First-principles data

Crystal	Symmetry	System	Method	Remark	E<sub>vac</sub> − E<sub>VBM</sub> [eV]
antimony selenide	-	nanosheet	r²SCAN	-	5.39
Al<sub>5</sub>Ga<sub>3</sub>Se<sub>4</sub>Te<sub>4</sub>	-	nanosheet	PBE0@PBE	doubtful	5.87
BiSbTe3	C2/m	sheet, 1 layer	vdW-DF-cx	-	5.21
In2GaAsSb2	P3m1	(11-20) surface, 6.7 Å film	LDA	-	4.86
trigonal AlClCuN	P3m1	(11-20) facet, 6.5-Å-thick slab	GGA-PBE	-	5.23
rhombohedral BiGa<sub>2</sub>Sb	R3m	(11-20) facet, 6.7-Å-thick slab	r²SCAN	-	4.50
AlIn<sub>2</sub>N<sub>4</sub>Sc	-	(010) slab, thickness ≈ 8 Å, indices referred to the ordered cell, Sb substituted for the outermost N	PBE+rVV10L	-	5.33
MgCdS2	-	(11-20) film, about 8 Å thick ({110} on the underlying cubic axes), with Se for the outermost S	GGA-PBEsol	-	6.00